Calculated properties

Formula & Space group & System & Theory & Result \\
\hline
ScFe3Mn3Sn6 & P6mm & +1.5% biaxial strain in the (0001) plane, other dimensions held & SevenNet-0 (machine-learned potential) & strain energy E$_s$ 4.809 meV/atom; mean in-plane stress (negative in compression) 2.760 GPa \\
HfTiN & Pmn2$_1$, no. 31 & - & r2SCAN & maximum first-shell bond length around nitrogen 2.219 Å \\